DFT results

(tert-butyl)phosphine adsorbed on dehydrated amorphous SiO$_{2}$ with 1.4 free OH groups per nm² and strained, exposed Si atoms (1.45 nm² cell) was studied in transition-state theory on optB88-vdW//r²SCAN+rVV10 (remark: not checked against measurements; one patch of a glass that a learned potential made; the slab has a lower form), where its Arrhenius parameter E$_{a}$ of molecular desorption at 250 °C equals 1.22 eV, its log10 of the rate constant for non-dissociative desorption in s⁻¹ at 150 °C equals 2.9, its log10 of the rate constant for non-dissociative desorption in s⁻¹ at 250 °C equals 5.7, its log10 of the rate constant for non-dissociative desorption in s⁻¹ at 350 °C equals 7.5 and its log10 of the rate constant for non-dissociative desorption in s⁻¹ at 450 °C equals 8.9.
Tricarbonyl(2,3-dimethylbutadiene)ruthenium adsorbed on a-Si$_{3}$N$_{4}$ with an areal density of 4.3 per nm² for NH$_{2}$ and 4.3 per nm² for NH (1.16 nm² cell) was studied in transition-state theory on ωB97M-V//r²SCAN+rVV10 (remark: not checked against measurements; one patch of a glass that a learned potential made; the slab has a lower form), where its Arrhenius parameter E$_{a}$ of molecular desorption at 250 °C equals 0.74 eV, its log10 of the rate constant for non-dissociative desorption in s⁻¹ at 150 °C equals 9.1, its log10 of the rate constant for non-dissociative desorption in s⁻¹ at 250 °C equals 10.8, its log10 of the rate constant for non-dissociative desorption in s⁻¹ at 350 °C equals 11.9 and its log10 of the rate constant for non-dissociative desorption in s⁻¹ at 450 °C equals 12.7.